Simulation summary

| compound | space group | system | functional | remark | result | measured |
|---|---|---|---|---|---|---|
| Hf2CrN3 | I4/mmm | (001)-oriented surface, film 13.1 angstroms in thickness | r2SCAN+rVV10 | - | magnetic moment per atom 0.49 μ_B/atom | - |
| Sn2PtS2Se4 | P3m1 | neutral S antisite on the Se site (site 3 of 4), relative to the pure elements, supercell of 63 atoms | revTPSS | doubtful: it includes the strain energy of another functional's geometry | energy of formation 0.09 eV | - |
| Pt2Si | P31m | Cr atom occupying a Si lattice site (9-fold site), sublattice concentration 1/9 | PBEsol | - | DOS within ~0.4 eV of E_F 0.379 states/eV per atom; spin polarization P close to the Fermi level 39.57 %; total spin magnetic moment of the cell 2.249 μB; largest local spin magnetic moment μ_spin 2.287 μB | - |
| β-BiTaO4 | - | Nb atom occupying a Bi lattice site (site 1 of 2), sublattice concentration 1/4 | PBEsol+U | doubtful: differences from other cells or methods may come from unequal k-meshes, smearings or other settings | largest local spin magnetic moment μ_spin 1.463 μB | - |
| Pb2STe | P1 | - | N12-SX | - | calculated largest E_g near the Fermi energy 1.020 eV; calculated HOMO-LUMO energy gap ΔE_HL 1.020 eV | - |
| Ca2Cu3Ga2 | C2/m | Zn atom occupying a Ga lattice site, sublattice concentration 1/8 | HSE06 | doubtful: it includes the strain energy of another functional's geometry | energy of substitution 0.49 eV | - |
| Gd2SiO5 | P21/c | - | optPBE-vdW | - | largest local spin magnetic moment μ_spin 6.777 μB | - |
| Ag3Cu2 | I4/mmm | - | r2SCAN+D4 | - | ΔH_f 0.07 eV per atom | - |
| SrNiSn3 | I4mm | - | PBEsol | - | calculated bandgap energy 0.00 eV | band gap 0 eV (a metal, no gap) |
| Mn3Ru2CoAs3 | Amm2 | (010) surface, 11.0 Å film | PBEsol+DMFT | - | largest screened d-shell local moment in the paramagnetic phase 3.759 μB; maximum instantaneous local moment of a d shell 3.868 μB | - |
| TiMnAl2 | P4/mmm | (110)-oriented surface, film 7.8 angstroms in thickness | r2SCAN | - | vacuum work function 4.36 eV | - |
| VPtSe3Te | - | I atom occupying a Se lattice site (site 3 of 3) in a sheet, with 8.33% iodine | HSE06 | - | total spin magnetic moment of the cell 5 μB; largest local spin magnetic moment μ_spin 1.427 μB | - |
| Zr5NbC6 | C2/m | neutral vacant C site (site 2 of 2), relative to the pure elements, supercell of 36 atoms | PBEsol | - | energy of formation 0.93 eV | - |
| In3Ga2Al3As8 | Cm | Zn atom occupying a Ga lattice site (site 1 of 2), sublattice concentration 1/6 | HSE06 | - | calculated largest E_g near the Fermi energy 1.113 eV; calculated HOMO-LUMO energy gap ΔE_HL 0.000 eV | - |
| 1T-ZrTe2 | P-3m1 | Pb atom occupying a Zr lattice site, with 25% lead | HSE06 | - | DOS within ~0.4 eV of E_F 0.448 states/eV per atom | - |
| Ti4RuFe3 | P4/mmm | (110)-oriented surface, film 4.2 angstroms in thickness | r2SCAN+rVV10 | - | DOS within ~0.2 eV of E_F 1.141 states/eV per atom | - |
| Cd3ZnS3Te | P3m1 | - | PBEsol | - | average volume per atom 25.4 Å³/atom | - |
| Ga5AlP4As2 | Cm | (010)-oriented surface, film 17.5 angstroms in thickness | HSE06 | - | surface energy per unit area 0.74 J/m² | - |
| A15 Mo3Si | Pm-3n | Cu substituting for Mo, 1 in 24 | PET-OMat-S (machine-learned potential) | - | energy of substitution 1.85 eV | - |
| HfIrGa5 | P4/mmm | Ge substituting for Ga (12-fold site), 5% Ge | rVV10 | - | DOS within ~0.4 eV of E_F 0.369 states/eV per atom | - |
| TiNi5 | Cmmm | (010) surface, 15.8 Å film | LDA | - | DOS within ~0.2 eV of E_F 1.119 states/eV per atom | - |
| Y2Co3ZnGe4 | C222 | Sc atom occupying an Y lattice site, sublattice concentration 1/6 | BEEF-vdW | - | DOS within ~0.4 eV of E_F 0.710 states/eV per atom; spin polarization P close to the Fermi level -15.15 %; total spin magnetic moment of the cell 2.329 μB; largest local spin magnetic moment μ_spin 0.842 μB | - |
| Co3AgCu2 | P3m1 | (11-20)-oriented surface, film 6.4 angstroms in thickness | HSE06 | doubtful: it includes the strain energy of another functional's geometry | surface energy per unit area 1.13 J/m² | - |
| Be2HgZnSe4 | Cm | (010)-oriented surface, film 9.7 angstroms in thickness | PBEsol+D3(BJ) | doubtful: it includes the strain energy of another functional's geometry | surface energy per unit area 0.54 J/m² | - |